gas-phase reaction BMe2(SiH3) → BMe2 + SiH3 by a collision-limit estimate on CCSD(T)//PBE0-D3(BJ) (remark: not checked against measurements) → upper-bound log10 k(p→∞) at 200 °C, with k in s⁻¹ -20.6, upper-bound log10 k(p→∞) at 300 °C, with k in s⁻¹ -13.9, upper-bound log10 k(p→∞) at 400 °C, with k in s⁻¹ -9.2
the gas-phase reaction Pt(Me-amd)2 → Pt(Me-amd) + Me-amd, Me-amd: N,N'-dimethylacetamidinato by a collision-limit estimate on CCSD(T)//PBE0-D3(BJ) (remark: not checked against measurements; the program warned about an electronic state) → upper-bound log10 k(p→∞) at 200 °C, with k in s⁻¹ -32.3, upper-bound log10 k(p→∞) at 300 °C, with k in s⁻¹ -22.9, upper-bound log10 k(p→∞) at 400 °C, with k in s⁻¹ -16.2